Within r2SCAN, the Sc-Ni-In compound Sc8Ni2In [C2/m, monoclinic] is found to have a magnitude of e²qQ/h at the In site of 281 MHz and a highest In NQR frequency of 45.3 MHz.
Within r2SCAN, MgGe2Se3 [Immm] is found to have a magnitude of e²qQ/h at the Ge site of 12.2 MHz and a highest Ge NQR frequency of 2.03 MHz.
the magnesium chromium tin chloride MgCrSnCl6 [Cc, monoclinic] was studied in r2SCAN+U+rVV10, where its magnitude of e²qQ/h at the Cr site equals 25.9 MHz, its highest Cr NQR frequency equals 13.0 MHz, its zz component of the Sn electric-field-gradient tensor in its principal axis system equals 4.38 ×10²¹ V/m² and its EFG asymmetry parameter η at the Sn site equals 0.54.
Within r2SCAN+rVV10, CsNaSnBr4 [P21/m] is found to have a magnitude of e²qQ/h at the Na site of 1.57 MHz, a highest Na NQR frequency of 0.844 MHz, a zz component of the Sn electric-field-gradient tensor in its principal axis system of -9.65 ×10²¹ V/m² and an EFG asymmetry parameter η at the Sn site of 0.15.